First-principles data

| Formula | Case | Theory | Remark | Result |
|---|---|---|---|---|
| NHN adsorbed on the Rh(111) surface | - | r2SCAN+rVV10//rev-vdW-DF2 | the same calculation in rev-vdW-DF2 missed its lab check; the slab's lower magnetic state isn't used | formation energy (against NH3(g) and H2(g)) 1.74 eV |
| adsorbed cyclo-C(CH2CH2)CH(O)CHCHCHCH on the (10-15) surface of ruthenium | - | rev-vdW-DF2 | this method missed its lab check | formation energy (against CH4(g), H2O(g) and H2(g)) 5.76 eV |
| AlH3I adsorbed on Cu(111) | - | rev-vdW-DF2 | this method missed its lab check; a bond is so stretched that an adsorbate may be little more than its pieces; some starts fell apart, so it may be short-lived | formation energy (against Al(s), HI(g) and H2(g)) -2.00 eV |
| cyclo[C(CHCH)CCCHCHCH] adsorbed on Mo(321) | - | rev-vdW-DF2 | this method missed its lab check | formation energy (against CH4(g) and H2(g)) 5.87 eV |
| interstitial O2 in low-density a-InGaZnO4 (5.24 g/cm³) | cavity-adjacent position occupied in the 0 charge state by spin-triplet O2, both O atoms uncoordinated by metal, εF at the CBM, chemical potential taken from O2 gas | HISS | a learned potential made the glass; not checked against measurements, and a related check on crystals missed; without dispersion; one site in one model | formation energy (charge 0) 0.01 eV; formation energy (charge -1) -0.22 eV; formation energy (charge -2) -1.32 eV |
| Mo((CH3)3CNH)N adsorbed on Mo/N-terminated β-Mo2N(001) | - | rev-vdW-DF2 | this method missed its lab check | formation energy (against Mo(s), CH4(g), NH3(g) and H2(g)) 1.97 eV |
| cyclo[CH(SiCl2)CHCHCHCH] adsorbate on tetragonal MoSi2(112) with Si termination | - | optB88-vdW//rev-vdW-DF2 | the same calculation in rev-vdW-DF2 missed its lab check; the surface itself rearranges | formation energy (against HCl(g), SiH4(g), CH4(g) and H2(g)) 1.96 eV |
| Al(acac) adsorbed on Al-terminated RuAl(100) | acac: acetylacetonate | rev-vdW-DF2 | this method missed its lab check | formation energy (against Al(s), CH4(g), H2O(g) and H2(g)) 2.60 eV |
| CH2CHC adsorbed on the Ir(211) surface | - | rev-vdW-DF2 | this method missed its lab check | formation energy (against CH4(g) and H2(g)) 1.95 eV |
| CH3NC(CH2)NCH3 adsorbed on Si-terminated CoSi2(111) precovered with 5.4 Cl per nm² | 1.12 nm² cell | optB88-vdW//rev-vdW-DF2 | the same calculation in rev-vdW-DF2 missed its lab check on clean surfaces; the surface itself rearranges; the layer has a lower arrangement that the search missed | formation energy (against CH4(g), NH3(g) and H2(g)) 2.75 eV; change in adsorption energy from the clean surface (positive if weaker) -0.74 eV |
| O-site F in amorphous In-Ga mixed oxide ([In]:[Ga] = 2:1) | oxygen position formerly bound to gallium (1.90 Å) and indium (2.03, 2.18 Å), electron chemical potential at the CBM, atomic references ½F2 and ½O2 | r²SCAN | a learned potential made the glass; not checked against measurements; one site in one model; in a larger cell the conduction band may take its electrons; includes a lasting rearrangement of the glass | formation energy (charge -1) 0.54 eV |
| O-site Cl in amorphous In-Zn mixed oxide ([In]:[Zn] = 1:5) | fourfold oxygen site, Zn–O bonds of 1.96, 1.99, 2.01 and 2.09 Å before substitution, εF at the CBM, ½Cl2 and ½O2 as references | HSE06 (relaxed in HSE06) | a learned potential made the glass; not checked against measurements; one site in one model; the ion has left its site, so it's more like an interstitial near a neutral vacancy; includes a lasting rearrangement of the glass | formation energy (charge -1) 3.57 eV |
| CH adsorbed on Al/Co-terminated CoAl(110) | - | rev-vdW-DF2 | this method missed its lab check | formation energy (against CH4(g) and H2(g)) 0.88 eV |
| interstitial Cl in amorphous In-Ga-Zn-O with an In:Ga:Zn atomic ratio of 2:2:1 | position occupied in the -1 charge state by chloride, with In–Cl bond distances of 2.59 and 2.74 Å, εF at the CBM, Cl chemical potential taken from ½Cl2 | r²SCAN | a learned potential made the glass; not checked against measurements; one site in one model | formation energy (charge -1) -1.49 eV |
| near-interfacial C atom occupying one Si site in a stack of SiO2 on the polar planes of 4H-SiC | 1.4 Å into the 4H-SiC from interface 2, the C face, (000-1), of 4H-SiC against SiO2, at a site bonded to 4 C, Fermi level at the VBM of 4H-SiC, against graphite and Si | HISS | one site in one model; not checked against measurements | formation energy (charge +1) 3.58 eV; formation energy (charge 0) 3.77 eV; formation energy (charge -1) 7.72 eV |
| interstitial O in amorphous In-Ga-Zn-O with an In:Ga:Zn atomic ratio of 1:2:1 | at a site where it rests at charge 0 as a peroxide ion, with O bonded to Zn at 2.08 Å, Ga at 2.17 Å, In at 2.22 Å, and O bonded to Ga at 2.12 Å, In at 2.18 Å, Fermi level at the conduction band minimum, against ½O2 | HISS | a learned potential made the glass; not checked against measurements, and a related check on crystals missed; a single hole may be bound too weakly; one site in one model; a lower form of another sort isn't counted | formation energy (charge -1) 0.13 eV |
| Sc(Me-amd)2 adsorbed on Al/Sc-terminated Al3Sc(111) | Me-amd: N,N'-dimethylacetamidinate | r2SCAN+rVV10//rev-vdW-DF2 | the same calculation in rev-vdW-DF2 missed its lab check | formation energy (against Sc(s), CH4(g), NH3(g) and H2(g)) 5.24 eV |
| one N atom replacing one O atom in amorphous In-Ga-Zn oxide (In:Ga:Zn atomic ratio 2:1:3) | oxygen position formerly bound to zinc (1.89 Å) and indium (2.05, 2.12 Å), electron chemical potential at the CBM, atomic references ½N2 and ½O2 | DD-PBE0 | a learned potential made the glass; not checked against measurements, and a related check on crystals missed; one site in one model | formation energy (charge +1) 5.41 eV; formation energy (charge -1) 4.36 eV |
| interstitial O near the interface of amorphous Al2O3 on amorphous InGa3Zn2O8 | 1.2 Å into the amorphous Al2O3 from interface 2, bonded to 1 Ga + 1 O + 1 Zn at charge +2, bonded to 2 Al + 1 Zn at charge -2, Fermi level at the VBM of amorphous InGa3Zn2O8, against O2 molecules | r²SCAN | one site in one model; its depth differs with its charge; not checked against measurements | formation energy (charge +1) 0.82 eV |
| O-site F in amorphous In-Zn mixed oxide ([In]:[Zn] = 1:3) | O site with initial bond lengths O–Zn 1.93, 1.96, 2.19 Å and O–In 2.17 Å, Fermi level at the CBM, chemical potentials from ½F2 and ½O2 | HSE06 | a learned potential made the glass; not checked against measurements; one site in one model | formation energy (charge +1) -1.25 eV; formation energy (charge -1) 0.62 eV |
| CH3CCH3(ads) on TiN(100) with N/Ti termination | - | r2SCAN+rVV10//rev-vdW-DF2 | the same calculation in rev-vdW-DF2 missed its lab check | formation energy (against CH4(g) and H2(g)) 3.16 eV |
| CHCCHC adsorbed on the Ni(111) surface | - | r2SCAN+rVV10//rev-vdW-DF2 | the same calculation in rev-vdW-DF2 missed its lab check | formation energy (against CH4(g) and H2(g)) 5.48 eV |